First-principles data

Crystal; Space group; Functional; Mean electron effective mass [electron masses]
MgMnGa4Se8; P-4; r²SCAN+rVV10; 0.43